DFT results

Within PBEsol, TiMoSi (F-43m, No. 216) is found to have a density of states within about 0.2 eV of the Fermi level of 0.837 states/eV per atom and a mean Fermi velocity of 2.283 10⁵ m/s.

Within PBEsol, La2Rh2Cd (P4/mbm, No. 127) is found to have a density of states within about 0.2 eV of the Fermi level of 0.721 states/eV per atom.

HfZrTaNb2N5 (Imm2, No. 44) (+1.2% shear deformation between [001] and [100]) was studied in PBE, where its density of states within about 0.2 eV of the Fermi level equals 0.390 states/eV per atom, its energy relative to the unstrained cell equals 0.998 meV/atom and its shear stress equals 2.394 GPa.

Within LDA, Co2Si (Fm-3m, No. 225) is found to have a density of states within about 0.2 eV of the Fermi level of 1.394 states/eV per atom, a mean Fermi velocity of 3.070 10⁵ m/s, a spin polarisation near the Fermi level of -17.45 % and a largest spin moment on one atom of 0.126 μB.

ThOs2Si2 (I4/mmm, No. 139) was studied in TPSS, where its density of states within about 0.2 eV of the Fermi level equals 0.499 states/eV per atom.

Within optB88-vdW, PtNiSi (P6_3/mmc, No. 194) (remark: doubtful: it relaxed to a cell whose proportions differ from the given one's by over 8%) is found to have a density of states within about 0.2 eV of the Fermi level of 0.451 states/eV per atom.

AgCrSeTe (R3m) (+3% biaxial strain in the (0001) plane, other dimensions held) was studied in optB88-vdW, where its density of states within about 0.2 eV of the Fermi level equals 0.496 states/eV per atom, its mean Fermi velocity equals 3.144 10⁵ m/s, its spin polarisation near the Fermi level equals 99.59 %, its largest spin moment on one atom equals 3.224 μB, its energy relative to the unstrained cell equals 16.11 meV/atom and its mean in-plane stress, positive in tension equals 2.926 GPa.

Within LDA, cubic Laves phase ZrZn2 is found to have a density of states within about 0.2 eV of the Fermi level of 1.204 states/eV per atom.

SnSSe (P-3m1) (on the lattice of WSSe) was studied in PBE+D3(BJ), where its density of states within about 0.2 eV of the Fermi level equals 0.502 states/eV per atom, its elastic constant C11 equals 107.2 GPa, its elastic constant C12 equals 39.01 GPa, its elastic constant C13 equals 69.47 GPa, its elastic constant C33 equals 120.6 GPa and its elastic constant C44 equals -7.86 GPa.

Within PBEsol, ScNi3 (Pm-3m, No. 221) is found to have a density of states within about 0.2 eV of the Fermi level of 0.964 states/eV per atom, a mean Fermi velocity of 2.159 10⁵ m/s, a spin polarisation near the Fermi level of -42.67 %, a shear modulus (Hill average) of 79.10 GPa, a Young's modulus (Hill average) of 204.6 GPa and an elastic constant C11 of 238.9 GPa.

CaFeO2 (P4/mmm, No. 123) was studied in PBE, where its density of states within about 0.2 eV of the Fermi level equals 0.457 states/eV per atom, its mean Fermi velocity equals 3.766 10⁵ m/s, its spin polarisation near the Fermi level equals -56.55 % and its largest spin moment on one atom equals 2.502 μB.

Within optB86b-vdW, NiGeSe2 (P4mm, No. 99) (constrained to the PbGeSe2 lattice) is found to have a density of states within about 0.2 eV of the Fermi level of 1.018 states/eV per atom, a mean Fermi velocity of 2.670 10⁵ m/s, a spin polarisation near the Fermi level of -48.70 % and a largest spin moment on one atom of 0.753 μB.

Within PBE, Ti2Ta2NbCo5 (P4/mmm, No. 123) (biaxially strained by +1.5% in the (110) plane) is found to have a density of states within about 0.2 eV of the Fermi level of 1.201 states/eV per atom and a mean in-plane stress, positive in tension of 2.217 GPa.

ZrRuSi (P-62m) (+4.5% shear strain between [1-100] and [11-20]) was studied in SCAN, where its density of states within about 0.2 eV of the Fermi level equals 0.407 states/eV per atom.

ZrTiSe4 (P2/m) (+3% biaxial strain in the (100) plane) was studied in PBE+D3(BJ) (remark: doubtful), where its density of states within about 0.2 eV of the Fermi level equals 0.180 states/eV per atom.

Co3Pt2Pd (P4/mmm, No. 123) was studied in PBE, where its density of states within about 0.2 eV of the Fermi level equals 1.098 states/eV per atom, its spin polarisation near the Fermi level equals -68.05 % and its largest spin moment on one atom equals 1.899 μB.

FePt2Ni (P4/mmm, No. 123) (biaxially strained by +3% in the (110) plane) was studied in PBE, where its density of states within about 0.2 eV of the Fermi level equals 0.869 states/eV per atom, its mean Fermi velocity equals 3.164 10⁵ m/s, its spin polarisation near the Fermi level equals -56.31 %, its largest spin moment on one atom equals 3.222 μB, its energy relative to the unstrained cell equals 27.98 meV/atom and its mean in-plane stress, positive in tension equals 10.53 GPa.

Within LDA, TaMoS3Se (P3m1, No. 156) (+1.6% (0001) biaxial strain, out-of-plane dimension fixed) is found to have a density of states within about 0.2 eV of the Fermi level of 0.425 states/eV per atom.

Within revPBE, Li5As (R32, No. 155) is found to have a density of states within about 0.2 eV of the Fermi level of 0.357 states/eV per atom.

Within optB88-vdW, alpha-MoSi2 is found to have a density of states within about 0.2 eV of the Fermi level of 0.083 states/eV per atom.

Within PBE, YZnTlC2 (P-4m2, No. 115) (remark: doubtful) is found to have a density of states within about 0.2 eV of the Fermi level of 0.385 states/eV per atom.

NbSi (Cmmm, No. 65) (constrained to the ZrSi lattice) was studied in PBE, where its density of states within about 0.2 eV of the Fermi level equals 0.664 states/eV per atom.

Y2PtSnO6 (R-3, No. 148) was studied in LAK, where its density of states within about 0.2 eV of the Fermi level equals 0.571 states/eV per atom.

V2Se5 (I4/mmm, No. 139) (pressurized to 1.5 GPa) was studied in WC, where its density of states within about 0.2 eV of the Fermi level equals 0.711 states/eV per atom.

RhAuCu2Zn4 (Pmmm, No. 47) was studied in PBE, where its density of states within about 0.2 eV of the Fermi level equals 0.349 states/eV per atom.

Within LDA (VWN), PtNiSi2 (Pmn2_1, No. 31) is found to have a density of states within about 0.2 eV of the Fermi level of 0.272 states/eV per atom.

LuAg2 (I4/mmm) was studied in PBEsol, where its density of states within about 0.2 eV of the Fermi level equals 0.341 states/eV per atom, its mean Fermi velocity equals 6.637 10⁵ m/s, its Drude plasma energy (mean over directions) equals 4.980 eV, its Drude plasma energy (in the basal plane) equals 5.142 eV, its Drude plasma energy (along c) equals 4.638 eV and its resistivity times mean free path, ρλ (mean over directions) equals 15.63 10⁻¹⁶ Ω m².

NbAg (Pmma) (on the lattice of MoAg) was studied in rSCAN, where its density of states within about 0.2 eV of the Fermi level equals 0.538 states/eV per atom and its mean Fermi velocity equals 5.059 10⁵ m/s.

HfZrSi2 (Cmmm, No. 65) was studied in PBE, where its density of states within about 0.2 eV of the Fermi level equals 0.470 states/eV per atom and its mean Fermi velocity equals 4.367 10⁵ m/s.

CoAg (P-6m2) (-2.4% uniaxial strain along [1-100]) was studied in PBE, where its density of states within about 0.2 eV of the Fermi level equals 1.037 states/eV per atom, its mean Fermi velocity equals 3.231 10⁵ m/s, its spin polarisation near the Fermi level equals -71.84 % and its largest spin moment on one atom equals 1.810 μB.

Within PBE, LaY4P5 (R-3m, No. 166) is found to have a density of states within about 0.2 eV of the Fermi level of 0.112 states/eV per atom.

Within rSCAN, LiIrGa2 (Fm-3m, No. 225) (biaxially strained by -1.5% in the (001) plane) is found to have a density of states within about 0.2 eV of the Fermi level of 0.355 states/eV per atom and a mean Fermi velocity of 8.664 10⁵ m/s.